Computed values

TaNbCN (P3m1) | LAK (remark: doubtful: it includes the strain energy of another functional's geometry) | formation enthalpy -0.76 eV atom⁻¹
lead selenide (PbSe), thin film exposing the (110) face, ≈9 Å thick, Pb → Sn substitution at the outermost Pb sites | HSE06@PBE | calculated energy band gap 1.35 eV
InP (P63/mmc), (10-10) surface, 10.1 Å film | GGA-PBE | electron work function 5.32 eV [observed: InP (zincblende, F-43m): work function 4.65 eV]
SiGe2N4 (I-42d) | GGA-PBEsol | volume 10.7 Å^3/atom
Cd3SeTe2 (010) (Imm2), d_slab = 20.2 Å | GGA-PBEsol | surface formation energy 0.27 J/m^2
intermetallic LaPt2Zn (P63/mmc), substitutional Al on the Zn site (site 1 of 3), 1 in every 6 substituted | GGA-PBEsol | density of states within about 0.4 eV of the Fermi energy 0.475 states/eV per atom
NbSiC2 (P63mc), neutral Nb interstitial, supercell size: 32 atoms | GGA-PBE | density of states within about 0.4 eV of the Fermi energy 0.305 states/eV per atom
zinc cadmium selenide (ZnCd3Se4) (P-43m) | PET-OMAD-S (machine-learned potential) | highest zone-center phonon frequency of the computed cell 194.6 cm⁻¹ | formation energy referenced to the F-43m phases of CdSe and ZnSe 7.345 meV atom⁻¹
PbBi (P4/mmm) | WC | density of states within about 0.2 eV of the Fermi energy 0.533 states/eV per atom | mean Fermi speed 10.97 10⁵ m/s
In2Cu (Fm-3m), neutral In vacancy, 24-atom cell | PBE+D3 | density of states within about 0.4 eV of the Fermi energy 0.367 states/eV per atom
Rb2SbCl6 (111) (Fm-3m), d_slab = 17.5 Å | optB88-vdW | calculated energy band gap 0.00 eV
Si3Ge2Sn (Imm2) | GGA-PBE (remark: doubtful: the gap is so narrow that the bands may be inverted) | hole effective mass (harmonic mean over directions) 0.092 m₀
In2AlPAs2 (Cm), neutral Al-on-P antisite, supercell size: 36 atoms | PBE0 | largest atomic spin magnetic moment 0.153 Bohr magnetons
L21 MnNi2Al, substitutional Cr on the Mn site, 25% Cr-doped | GGA-PBEsol (remark: doubtful: the k-mesh, or the interpolation on it, may be too coarse) | a 5.710 angstrom | mean distance between the dopant and its 8 nearest neighbours 2.473 angstrom | per-atom volume change ΔV/V0 -0.076 %
Bi3SbAsO4Cl (P1) | MACE-MPA-0 (machine-learned potential) | volume 19.6 Å^3/atom
marcasite RuP2 (100), d_slab = 10.2 Å | GGA-PBEsol | mean NN distance 2.250 angstrom | slab thickness d between the centres of the outermost atoms 9.250 angstrom | min. internuclear distance 2.211 angstrom